crystal & symmetry & functional & ΔHf [eV atom⁻¹] \\
\hline
Ba₃Cu₉Zn₂ & Immm, no. 71 & r2SCAN & -0.04 \\